According to r2SCAN+D3(BJ), the (110) surface plane of Sc4ZrRh5 (P4/mmm) (9.1 Å thin film) has a surface formation energy of 2.09 J/m².
At the LAK level, the (010) surface plane of Mg2HgS3 (Fdd2) (18.2 Å thin film) (remark: doubtful: it includes the strain energy of another functional's geometry) shows a surface formation energy of 0.51 J/m².
According to r2SCAN+SOC, a neutral Zn vacancy in SrMg2Zn2 (I4/mmm) (25-atom cell, from the pure elements) (remark: doubtful: it includes the strain energy of another functional's geometry) has a ΔEf of 0.84 eV.
At the DFT-PBEsol level, the (100) surface of AuAsO3 (C2/m) (7.3 Å film) shows a surface formation energy of 0.64 J/m².
According to DFT-PBEsol, the (010) surface plane of LaPd2Sn2 (C2/m) (10.2 Å thin film) has a vacuum work function of 3.98 eV.
According to rVV10, PbGeSn2Se3Te (Amm2) (remark: doubtful: the cell and its end members may not have kept one structure) has an energy relative to the composition-weighted average of Pb2Sn2Se3Te and Ge2Sn2Se3Te in their Amm2 forms of -4.035 meV per atom.
According to r2SCAN+D4, the (100) surface of Hg3STe2 (Imm2) (6.7 Å film) has an ionization potential (IP) of 5.28 eV.
At the DFT-PBEsol level, the (110) surface plane of Mo2RuCu (P4mm) (6.7 Å thin film) shows a surface formation energy of 2.42 J/m².